Relaxed structures from a DFT study of P substituting for Mo at the coincidence interface of tetragonal MoSi2(110) with Si-terminated 3C-SiC(111)

They can include metastable forms and reference structures, such as a clean host or a free molecule. Learned potentials proposed many of the starting structures, and made any amorphous part.

A slab (C36Mo23PSi84, net moment 8.6 μB), relaxed in r2SCAN with the first 30 atoms held:
144
Lattice="9.0347 0 0 4.4959 7.8367 0 0 0 34.61" pbc="T T F"
Si 11.976 5.209 14.015
Si 10.463 7.821 14.015
Si 9.02 0.008 14.079
Si 4.449 2.593 14.068
Si 10.499 2.619 14.06
Si 7.482 7.828 14.06
Si 7.46 2.6 14.18
Si 5.953 5.201 14.18
Si 8.967 5.21 14.155
C 2.943 1.721 14.632
C 11.991 6.961 14.568
C 5.921 1.676 14.744
C 4.386 4.327 14.744
C 7.457 4.336 14.736
C 10.523 4.35 14.737
C 8.995 6.988 14.737
C 9.022 1.736 14.808
C 5.981 6.987 14.808
Si 11.908 6.913 16.448
Si 2.877 1.683 16.521
Si 9.576 2.962 16.745
Si 7.32 6.857 16.745
Mo 5.128 0.347 16.794
Mo 0.604 0.366 16.828
Mo 2.838 4.3 16.794
Si 7.329 1.659 16.888
Si 5.136 2.991 16.867
Si 5.072 5.556 16.888
Si 9.637 5.598 16.912
Mo 7.377 4.289 16.978
Si 4.469 2.605 6.506
Si 7.476 2.604 6.509
Si 10.484 2.603 6.497
Si 5.964 5.213 6.509
Si 8.971 5.212 6.506
Si 11.987 5.213 6.515
Si 7.46 7.823 6.497
Si 10.472 7.828 6.515
Si 13.486 7.827 6.512
C 2.959 1.731 7.111
C 5.972 1.733 7.138
C 8.983 1.733 7.133
C 4.461 4.343 7.138
C 7.469 4.342 7.14
C 10.478 4.34 7.129
C 5.959 6.955 7.133
C 8.965 6.954 7.129
C 11.98 6.955 7.132
Si 2.959 1.73 9.01
Si 5.973 1.734 9.038
Si 8.982 1.734 9.032
Si 4.462 4.343 9.038
Si 7.467 4.341 9.039
Si 10.474 4.339 9.028
Si 5.959 6.953 9.032
Si 8.961 6.951 9.028
Si 11.979 6.955 9.033
C 4.46 0.86 9.647
C 2.951 3.466 9.647
C 10.469 6.08 9.649
C 1.459 0.862 9.651
C 7.482 0.861 9.663
C 5.968 3.473 9.685
C 8.97 3.472 9.678
C 4.455 6.086 9.663
C 7.46 6.077 9.678
Si 1.461 0.863 11.542
Si 4.463 0.858 11.535
Si 2.951 3.469 11.535
Si 10.466 6.078 11.539
Si 7.483 0.861 11.558
Si 5.969 3.474 11.591
Si 8.961 3.474 11.582
Si 4.456 6.087 11.558
Si 7.458 6.069 11.582
C 11.978 5.209 12.14
C 10.464 7.823 12.14
C 4.457 2.598 12.178
C 7.468 2.582 12.243
C 10.475 2.604 12.176
C 5.942 5.218 12.243
C 8.975 5.215 12.227
C 7.457 7.815 12.176
C 13.499 7.835 12.183
Si 1.709 1.007 18.999
Si 10.772 3.626 19.027
Si 8.492 7.566 19.024
Si 13.021 7.559 19.002
Si 6.227 0.986 19.064
Mo 3.975 2.319 19.075
Mo 8.5 2.322 19.102
Si 6.242 3.631 19.119
Si 3.938 4.936 19.061
Si 8.49 4.934 19.117
Mo 6.229 6.242 19.102
Mo 10.751 6.244 19.102
Mo 0.596 0.369 21.336
Mo 5.112 0.365 21.347
Si 2.86 1.675 21.311
Si 7.383 1.674 21.326
Si 5.087 2.963 21.317
Si 9.617 2.968 21.329
Mo 2.846 4.279 21.344
Si 5.113 5.597 21.323
Si 9.639 5.6 21.318
Si 7.346 6.892 21.317
Si 11.868 6.892 21.322
Mo 7.366 4.277 21.357
Si 1.718 1.008 23.576
Si 6.231 1.011 23.598
Mo 3.977 2.324 23.6
Mo 8.496 2.322 23.618
Si 6.235 3.632 23.589
Si 10.767 3.637 23.598
Si 3.965 4.931 23.589
Si 8.482 4.935 23.586
Mo 6.228 6.242 23.577
Mo 10.748 6.24 23.6
Si 8.483 7.548 23.605
Si 13.008 7.548 23.582
Mo 0.598 0.355 25.83
Si 2.869 1.678 25.841
Mo 7.355 4.287 25.83
Si 5.136 5.609 25.8
Si 9.635 5.6 25.843
Mo 5.091 0.35 25.851
Si 7.369 1.669 25.894
Si 5.097 2.978 25.895
Si 9.608 2.966 25.873
Mo 2.869 4.297 25.881
Si 7.308 6.868 25.914
Si 11.871 6.887 25.895
Si 1.69 1.12 28.021
Mo 3.96 2.303 28.026
Mo 8.479 2.313 28.045
Si 8.561 4.856 28.022
Mo 10.72 6.236 28.026
Si 6.195 0.991 28.144
Si 6.234 3.814 28.117
Si 13.16 7.455 28.117
Si 8.555 7.589 28.134
Si 10.706 3.603 28.174
Si 3.667 4.759 28.377
P 5.344 5.73 29.347
